Within PET-MAD-S 1.6 (machine-learned potential), LaAgSi in I41md (+2.4% biaxial strain in the (001) plane) (remark: without LO-TO splitting) is found to have a highest optical phonon frequency at Γ of 288 cm⁻¹.
CdBaOPo in P63mc ((10-10) in-plane biaxial strain of +2.25%) was studied in DFT-r2SCAN (remark: without LO-TO splitting), where its highest optical phonon frequency at Γ equals 483 cm⁻¹.
Within DFT-PBEsol, Pt2Ge3SeTe4 in Imm2 (remark: without LO-TO splitting) is found to have a highest optical phonon frequency at Γ of 156 cm⁻¹.
ordered In0.2Al0.8Sb in I-4 was studied in PET-OMAD-S (machine-learned potential), where its V/N equals 30.1 A^3/atom.
Ta2Hf2CN3 in Cmmm was studied in MACE-MPA-0 (machine-learned potential) (remark: without LO-TO splitting), where its highest optical phonon frequency at Γ equals 605 cm⁻¹.
Within OFR2, IrNaK2H6 in Fm-3m ((110) in-plane biaxial strain of -0.8%) is found to have a V/N of 12.4 A^3/atom.
OsSb4 in C2221 was studied in DFT-r2SCAN (remark: doubtful), where its average high-frequency dielectric constant equals 25.29 and its directionally averaged long-wavelength refractive index equals 5.029.
Rh2NiScB2 in Cccm was studied in DFT-HSE06, where its transverse sound velocity v_t of the polycrystalline aggregate equals 3.995 km/s and its Debye temperature derived from elastic moduli equals 582.5 K.
PtZrSe2Te2 in P3m1 was studied in rVV10, where its density of states within about 0.2 eV of the Fermi energy equals 0.235 states/eV per atom, its arithmetic mean of the Voigt and Reuss shear moduli equals 23.43 GPa, its VRH Young's modulus equals 58.54 GPa, its elastic modulus C11 equals 106.4 GPa, its elastic modulus C12 equals 31.37 GPa and its elastic modulus C13 equals 19.64 GPa.
AlGaIn3N5 in R3m was studied in SCAN+rVV10, where its theoretical minimum vertical band gap equals 0.398 eV.
Within DFT-HSE06, InCaSCl in R3m is found to have a theoretical band gap E_g of 2.94 eV.
Within MS2, Sn3Ni2 in P63/mmc is found to have a V/N of 18.2 A^3/atom.
Within DFT (LDA), Ir2Zr2Ca in I4/mmm (+3% equibiaxial strain in (001), other strain components zero) is found to have a density of states within about 0.2 eV of the Fermi energy of 0.796 states/eV per atom.
Within DFT-PBEsol, Rb3ClBr2 in P-3m1 is found to have a m_e* of 0.38 m_e.
Cs4OBrI in I4mm was studied in DFT-PBEsol (remark: without LO-TO splitting), where its highest optical phonon frequency at Γ equals 206 cm⁻¹.
Z-phase CrTaN ((100) in-plane biaxial strain of +0.5%) was studied in DFT-r2SCAN, where its theoretical band gap E_g equals 0.00 eV.